When C7Ge (P-43m) (biaxial ε∥ = -0.5%, (001) plane) is calculated with HSEsol, the calculated band gap is 3.27 eV.
We ran PBEsol on Pd2TeSe3 (P21) (-1% uniaxial strain along [001]) and found that its density of states within about 0.4 eV of the Fermi level is 0.561 states/eV per atom, its energy relative to the unstrained cell is 0.433 meV/atom and its uniaxial stress, positive in tension is -0.688 GPa.
We ran GFN1-xTB (tight binding) on a sheet of ZrPtS2Se2 (+1.6% biaxial strain in its plane) and found that its hole mass (harmonic mean over directions) is 1.367 m_e, its energy relative to the unstrained cell is 3.010 meV/atom and its mean in-plane stress, positive in tension is 0.781 N/m.
When Cs5F6Rb (P-3m1) is calculated with SevenNet-0 (machine-learned potential), the elastic constant C44 is 11.66 GPa.
We ran EAM (force field) on Fe5Ni (Cmmm) (-0.5% uniaxial deformation along [100]) and found that its energy relative to the unstrained cell is 0.113 meV/atom and its uniaxial stress, positive in tension is -0.619 GPa.
When HfO8TiZr2 (I-42m) is calculated with PBE, the energy of formation is -3.35 eV per atom.
When rock-salt CdS (Fm-3m) is calculated with PBE+D3, the energy of formation is -0.64 eV per atom. Experiment gives CdS (P63mc) a formation enthalpy of -161.9 kJ/mol (single crystal, 298 K).
When Ti2HfCN2 (Immm) (-2.4% biaxial strain in the (100) plane, other dimensions held) is calculated with PBEsol, the density of states within about 0.2 eV of the Fermi level is 0.303 states/eV per atom, the energy relative to the unstrained cell is 26.80 meV/atom and the mean in-plane stress, positive in tension is -18.19 GPa.
We ran PBE+D3(BJ) on ordered PtS0.5Se1.5 (P2_1/m) (-1% uniaxial deformation along [001]) and found that its volume is 19.2 Å³ per atom.
We ran PBE+D3(BJ) on MoS8TaW2 (P3m1) (-1.5% uniaxial deformation along [1-100]) and found that its volume is 17.5 Å³ per atom.
When BiKO2 (R-3m) is calculated with revPBE+D3(BJ), the mean electron mass is 0.35 electron masses.
When As2Hf2S (P-3m1) is calculated with PBE (remark: doubtful), the mean electronic relative permittivity is 20.20 and the long-wavelength refractive index (mean over directions) is 4.494.